Calculated properties

trigonal Na<sub>5</sub>TiNb<sub>3</sub>O<sub>12</sub> (space group No. 143) by r²SCAN => highest vibration at Γ, without the longitudinal shift 884 cm⁻¹, scattering efficiency of the strongest Raman line between 120 and 400 cm⁻¹ 541.7 10⁻⁹ per cm and steradian, scattering efficiency of all the Raman lines between 120 and 400 cm⁻¹, longitudinal ones aside 3719.6 10⁻⁹ per cm and steradian, share of the strongest Raman line between 120 and 400 cm⁻¹ in the spectrum's area 7 %
cubic nickel diphosphide (space group No. 205) by r²SCAN => highest vibration at Γ, without the longitudinal shift 495 cm⁻¹, lowest optical vibration 173 cm⁻¹, root-mean-square frequency of the vibrations 323 cm⁻¹
monoclinic LiLaTi<sub>2</sub>O<sub>6</sub> (space group No. 12) by r²SCAN => highest vibration at Γ, without the longitudinal shift 680 cm⁻¹, strongest Raman line between 120 and 400 cm⁻¹ 398 cm⁻¹, scattering efficiency of the strongest Raman line between 120 and 400 cm⁻¹ 155.4 10⁻⁹ per cm and steradian, scattering efficiency of all the Raman lines between 120 and 400 cm⁻¹, longitudinal ones aside 246.8 10⁻⁹ per cm and steradian, share of the strongest Raman line between 120 and 400 cm⁻¹ in the spectrum's area 12 %
orthorhombic WO<sub>2</sub>Cl<sub>2</sub>·H<sub>2</sub>O (space group No. 31) by r²SCAN => highest vibration at Γ, without the longitudinal shift 3768 cm⁻¹, strongest Raman line between 700 and 1400 cm⁻¹ 1008 cm⁻¹, scattering efficiency of the strongest Raman line between 700 and 1400 cm⁻¹ 149.4 10⁻⁹ per cm and steradian, scattering efficiency of all the Raman lines between 700 and 1400 cm⁻¹, longitudinal ones aside 159.6 10⁻⁹ per cm and steradian, share of the strongest Raman line between 700 and 1400 cm⁻¹ in the spectrum's area 2 %
tetragonal calcium thioaluminate (CaAl<sub>2</sub>S<sub>4</sub>) (space group No. 82) by r2SCAN+rVV10 => highest vibration at Γ, without the longitudinal shift 472 cm⁻¹, strongest Raman line between 120 and 400 cm⁻¹ 280 cm⁻¹, scattering efficiency of the strongest Raman line between 120 and 400 cm⁻¹ 332.8 10⁻⁹ per cm and steradian, scattering efficiency of all the Raman lines between 120 and 400 cm⁻¹, longitudinal ones aside 624.9 10⁻⁹ per cm and steradian, share of the strongest Raman line between 120 and 400 cm⁻¹ in the spectrum's area 48 %
rhombohedral LiPaO<sub>3</sub> (space group No. 161) by r2SCAN+rVV10 => highest vibration at Γ, without the longitudinal shift 755 cm⁻¹, strongest Raman line between 120 and 400 cm⁻¹ 303 cm⁻¹, scattering efficiency of the strongest Raman line between 120 and 400 cm⁻¹ 237.1 10⁻⁹ per cm and steradian, scattering efficiency of all the Raman lines between 120 and 400 cm⁻¹, longitudinal ones aside 278.7 10⁻⁹ per cm and steradian, share of the strongest Raman line between 120 and 400 cm⁻¹ in the spectrum's area 48 %
tetragonal BaIn<sub>2</sub>PbBi (space group No. 119) by r²SCAN => highest vibration at Γ, without the longitudinal shift 159 cm⁻¹, lowest optical vibration 32 cm⁻¹, frequency of Ba in step with its own copies 45 cm⁻¹
monoclinic TeOF<sub>2</sub> (space group No. 4) by r²SCAN => highest vibration at Γ, without the longitudinal shift 807 cm⁻¹, strongest Raman line between 120 and 400 cm⁻¹ 371 cm⁻¹, scattering efficiency of the strongest Raman line between 120 and 400 cm⁻¹ 62.5 10⁻⁹ per cm and steradian, scattering efficiency of all the Raman lines between 120 and 400 cm⁻¹, longitudinal ones aside 390.6 10⁻⁹ per cm and steradian, share of the strongest Raman line between 120 and 400 cm⁻¹ in the spectrum's area 5 %